near-interface P_Si in the Si4O5N2/Si(001) system, in the silicon, 1.0 Å away from interface 1; TASK (remark: one site in one model; shallow levels aren't counted); thermodynamically stable charge state with the Fermi level at the Si valence band maximum: 1 e; defect charge state with the Fermi level at the Si conduction band edge: -1 e
near-interface N vacancy with incorporated Cl in the Si2N2O/Si(001) stack, in the silicon, 0.2 Å away from interface 1; HSE06 (remark: one site in one model; shallow levels aren't counted); thermodynamically stable charge state with the Fermi level at the Si valence band maximum: 2 e; defect charge state with the Fermi level at the Si conduction band edge: 0.00 e
an O vacancy near the interface of HfSiO4 on Si(001), 2.9 Å into the amorphous HfSiO4 from interface 2, the lower (001) face of Si against HfSiO4, at a site bonded to 3 Hf; r2SCAN (remark: one site in one model; shallow levels aren't counted; includes a wider rearrangement of the stack; a lower structure may be missing); thermodynamically stable charge state with the Fermi level at the Si valence band maximum: 2 e; defect charge state with the Fermi level at the Si conduction band edge: 0.00 e